First-principles data

Ag6AsPTe8 (Pm) by r²SCAN => ρ_calc 5.965 g/cc, average distance from each atom to its closest neighbor 2.632 Å, unit cell dimension a 7.323 Å, cell length b 8.803 Å, c-axis lattice parameter 7.659 Å, interaxial angle β in the conventional cell 90.01 °
Co5Mo (Cmmm, #65) by r²SCAN => ρ_calc 9.525 g/cc, average distance from each atom to its closest neighbor 2.466 Å, unit cell dimension a 3.522 Å, cell length b 10.94 Å, c-axis lattice parameter 3.535 Å, mean distance between the cobalt site and the 12 closest atoms 2.518 Å
AuCa2MgN (P4/mmm, #123) by r²SCAN => ρ_calc 5.281 g/cc, average distance from each atom to its closest neighbor 2.453 Å, unit cell dimension a 4.865 Å, c-axis lattice parameter 4.190 Å, mean distance between the gold site and the 12 closest atoms 3.287 Å
Cu12In3Sn (P4/mmm, #123) by r²SCAN => ρ_calc 9.179 g/cc, average distance from each atom to its closest neighbor 2.686 Å, unit cell dimension a 3.831 Å, c-axis lattice parameter 15.11 Å, mean distance between the copper site and the 12 closest atoms 2.696 Å
AgInPb5 (P4/mmm, #123) by r²SCAN => ρ_calc 9.950 g/cc, average distance from each atom to its closest neighbor 3.286 Å, unit cell dimension a 4.793 Å, c-axis lattice parameter 9.143 Å, average Pb-site bond length (first coordination sphere) 3.362 Å
O3ScV (P63/mmc, #194) by r²SCAN => ρ_calc 4.087 g/cc, average distance from each atom to its closest neighbor 2.045 Å, unit cell dimension a 3.361 Å, c-axis lattice parameter 11.95 Å, mean distance between the scandium site and the 5 closest atoms 2.007 Å
AgAl3CoHf3Pd (P-6, #174) by r²SCAN => ρ_calc 9.749 g/cc, average distance from each atom to its closest neighbor 2.618 Å, unit cell dimension a 7.211 Å, c-axis lattice parameter 3.365 Å, mean distance between the silver site and the 6 closest atoms 2.597 Å
BaO8P2Pb2 (R3m, #160) by HSE => ρ_calc 6.632 g/cc, average distance from each atom to its closest neighbor 1.749 Å, unit cell dimension a 5.546 Å, c-axis lattice parameter 20.92 Å, mean distance between the phosphorus site and the 4 closest atoms 1.540 Å